formula	case	theory	remark	result
Si occupying an interstitial site under the Al-terminated (110) surface of gamma-TiAl	indices of the four-atom cell, 1.5 Si atoms/nm², most stable site up to 2.15 Å deep	r²SCAN+rVV10 on rescaled rev-vdW-DF2 geometries	the same calculation in rev-vdW-DF2 missed its lab check on pure metals; the slab may have a lower magnetic state; a whole plane shifted sideways, so it may depend on the slab's size; metastable, as a structure with a displaced host atom lies over 1 eV lower	absorption energy (Si taken from solid Si, negative if exothermic) 2.23 eV
4H-SiC	Re_Si defect, 4H polytype, charge +1, spin 1, on the quasi-cubic site of Si, about C3v symmetry, nucleus: Re with 4 C at 1.97 to 1.99 Å, part of the defect and with the most spin	r²SCAN on HSE06 geometries	transition-metal guests' couplings missed their lab check; the orbital term is left out, and may be large	anisotropic ¹⁸⁷Re hyperfine constant b (A∥ = a + 2b) 14.6 MHz
layered hexagonal (held flat) AlN with Mg on 16.7% of the cation sites and Ti on 16.7% of the cation sites	clamped to the wurtzite phase's (0001) plane at +3% biaxial strain, one quasi-random Al32Mg8Ti8N48 cell	r²SCAN+rVV10	the same calculation in HSE06 missed its lab check	calculated E_gap (counting any defect levels) 0.69 eV
model 2 of the amorphous SiO2/amorphous InGaZnO4 heterostructure	O atom (bonded to 1 Si at 1.61 Å, 1 Zn at 1.97 Å and 1 In at 2.37 Å; 5.7 Å from the defect's centre; 0.1 Å into the amorphous SiO2 from the interface) at an O vacancy with added H (charge +1; 1.0 Å into the amorphous InGaZnO4 from the interface) in a stack	HSE06 ΔSCF	atoms' shifts narrowly missed their lab check; one small model of the interface; includes a wider rearrangement of the stack; includes this model's interface dipole	O 1s XPS peak shift toward higher binding energy from the average position inside the amorphous InGaZnO4 before the defect is introduced 0.51 eV
amorphous InGaZnO4	one Ne atom	transition-state theory on rev-vdW-DF2 on r²SCAN+rVV10 geometries	not checked against measurements; a learned potential made the glass; uncertain by an order of magnitude or more; a real film may be far more permeable; in some cells a lower path may be missing, or the top is approximate, as no saddle converged	log₁₀[P/(mol m⁻¹ s⁻¹ Pa⁻¹)] for the dilute gas at 25 °C, 5-cell median -58.6; log₁₀[P/(mol m⁻¹ s⁻¹ Pa⁻¹)] for the dilute gas at 200 °C, 5-cell median -42.2; log₁₀[P/(mol m⁻¹ s⁻¹ Pa⁻¹)] for the dilute gas at 400 °C, 5-cell median -33.8
Cu(111) (clean surface)	C atom (bonded to 2 H, N and C; one of 4 alike) of intact adsorbed SiH2(NEt2)2, surface coverage 0.67 nm⁻²	RPBE ΔSCF on r²SCAN+rVV10 geometries	not checked against measurements	core-level C 1s binding-energy shift (relative to C bonded to 2 H, N and C in gaseous SiH2(NEt2)2, after adding the adsorbate-free surface's work function) -0.55 eV
reaction Al(CH3O)Cl* → AlCl* + CH3O* on Al-terminated D0₂₃-ZrAl3(110)	-	rev-vdW-DF2	this method missed its lab check	intrinsic activation energy of the surface step, from the adsorbed reactant 0.66 eV
a 5-atom Sb cluster on bare rutile TiO2(110)	lowest heaped or upright form	r²SCAN+rVV10	depends on the slab's thickness	shortest Sb-Sb distance in the cluster 2.83 Å; nearest-neighbor distance to a surface O atom 2.04 Å; total Bader charge of the cluster 0.82 e; cluster-projected net spin moment, Hirshfeld scheme 0.0 Bohr magnetons; adhesion energy of the cluster to the support, without cluster relaxation energy (positive = attractive) 2.02 eV
SF6 on fluorinated wurtzite ZnO(10-10) with 11.9 F/nm²	coverage 0.75 × 10¹⁴ cm⁻², molecular state	rev-vdW-DF2//r²SCAN+rVV10	not checked against measurements; the surface is metastable, as it has a lower form	electronic adsorption energy ΔE_ads, exothermic negative -0.20 eV
a-InGaZnO (In:Ga:Zn = 1:3:6)	O atom (bonded to 1 In and 2 Zn at 1.84 to 2.13 Å), quenched sample no. 8, free of defects	r²SCAN	such values missed their lab check; a learned potential made the glass	¹⁷O C_Q 5.72 MHz; quadrupolar asymmetry parameter ηQ 0.12
GaN(0001), with NH2 on three in four of the top Ga atoms and NH3 on the rest, after replacing 8.6 NH2 per nm² by Br	removal of one surface atom as GaBr3(g), 1.05 nm² cell	rev-vdW-DF2//r²SCAN+rVV10	not checked against measurements; a rebuilt layer, which a real surface needn't reach; an upper bound; the polar slab has an unscreened field	E_removal (easiest site found, any ligands from the surface) 1.71 eV
a-InGaZnO (In:Ga:Zn = 2:1:2)	In atom (bonded to 4 O; 3.83 Å from the defect) at an O vacancy holding one H (charge -1; as H on metal; the missing O was bonded to 1 In, 1 Ga and 1 Zn; nearest metals Ga at 1.8 Å, Zn at 1.9 Å, Zn at 2.5 Å, In at 2.7 Å and Ga at 3.6 Å)	r²SCAN	not checked against measurements; a learned potential made the glass; it may ionize in a larger cell; metals trap two of the electrons, and in HSE06 such forms are almost never as stable as charge +1; without the cell's charged background, about 0.2 eV higher per unit of positive charge; with the core hole its sign may differ	initial-state indium 1s core-electron binding energy minus its mean value in the film without defects 0.01 eV; In 1s BE shift (initial state only, same atom, defective minus pristine) -0.13 eV